Compound, Symmetry, Case, Functional, Remark, Result, observed
MnCo₂Al, "P4/mmm, #123", -, PBEsol+SOC, -, magnetic moment 1.0 μ_B/atom, MnCo2Al (Fm-3m): saturation moment per atom = 1.01 μB (bulk)
In₃PAs₂, "I4̄m2, #119", -, SevenNet-0+D3(BJ) (machine-learned potential), -, incompressibility 56 GPa, -
SrCaPdNiAs₄, "P1, #1", -, MS-PBEl, -, density of states within about 0.4 eV of the Fermi energy 0.369 states/eV per atom, -
α-AgGaO₂, -, -, WC, -, average electron effective mass 0.31 m_0, -
Nb₂Co₂GaBi, "I4̄2d, #122", -, MACE-MPA-0 (machine-learned potential), -, formation enthalpy -0.1 eV atom⁻¹, -
BeZnSiGeAs₄, "P1, #1", -, PBEsol, -, orientationally averaged effective hole mass (harmonic average) 0.173 m_0; total energy with respect to the I4̄-ordered phase -2.465 meV per atom, -
BaMn₂NP, "Cmcm, #63", P = 5 GPa, mBEEF, not the ground state, density of states within about 0.2 eV of the Fermi energy 0.640 states/eV per atom; spin polarization ratio near the Fermi energy -0.88 %, -
InGa₃PSb₃, "Amm2, #38", -1.5% biaxial strain parallel to (100), PBE0, -, lowest photon energy hν with α ≥ 10 μm⁻¹ 2.579 eV; reflectance (589 nm) 33.04 %; real part of the complex refractive index at 589 nm 3.693; real part of the complex refractive index at 193 nm 1.662; optical extinction coefficient at a wavelength of 193 nm 2.925, -